Calculated properties

crystal, symmetry, method, result
CaCu2F11, No. 140, r²SCAN shifted to the HSE06 gap, refractive index at 589 nm (across c) 2.54; refractive index at 589 nm (along c) 1.91
Ba(OH)2·H2O, Pmc21, r²SCAN+rVV10 shifted to the HSE06 gap, refractive index at 589 nm (along a) 1.70; refractive index at 589 nm (along b) 1.66; refractive index at 589 nm (along c) 1.65
C18H30Br2N6O8, No. 2, r²SCAN+rVV10 shifted to the HSE06 gap, refractive index at 589 nm (at 51° from b) 1.55; refractive index at 589 nm (at 30° from c) 1.87; refractive index at 589 nm (at 38° from a) 2.11
Ti2Pt2SnSi, Pm, r²SCAN shifted to the HSE06 gap, refractive index at 589 nm (along b) 5.39; refractive index at 589 nm (at 6° from a) 5.45; refractive index at 589 nm (nearly perpendicular to the ab plane) 5.54